Formula, Symmetry, Theory, Formation energy [eV per atom]
MoCuRu3Ni3, Pmm2, vdW-DF2, 0.05
Rh4Ni, R-3m, r2SCAN, 0.03